Simulation summary

Task: estimate the r2SCAN+U+rVV10 result for trigonal Rb3TlCr2Br9 (rubidium thallium chromium bromide) [P-3m1, #164].
Answer: sizes of spin moments (with spin-orbit coupling, Cr) 3.28 μB

Q: What does r2SCAN+U give for BiCr3(BO3)4 [R32]?
A: The sizes of spin moments (with spin-orbit coupling, Cr) is 2.43 μB and the net spin moment (with spin-orbit coupling) is 8.99 μB per formula unit.

Task: estimate the DFT-r2SCAN result for trigonal BiNb6S8 (bismuth niobium sulfide) [P-3, #147].
Answer: sizes of spin moments (with spin-orbit coupling, Bi) 0.00 μB

Task: estimate the r2SCAN+rVV10 result for monoclinic Rb2Sc2NpTe6 (rubidium scandium neptunium telluride) [C2/m, #12].
Answer: sizes of spin moments (with spin-orbit coupling, Np) 3.11 μB